Computed values

At the PBEsol molecular dynamics level, one impact of a neutral 25 eV Kr atom on (2×1)-reconstructed silicon (100) surface with one chlorine atom bonded to each dimer atom (at normal incidence onto a 0 K slab, aimed 0.1 Å from the highest Si, flight line 0.75 Å from Cl (height 1.9 Å above the top) and 0.10 Å from Si (at the top)) (remark: not checked against measurements; one trajectory, not a mean) shows a reflected Kr kinetic energy of 1.14 eV and an E<sub>f</sub>/E<sub>i</sub> of the scattered Kr of 4.5 %.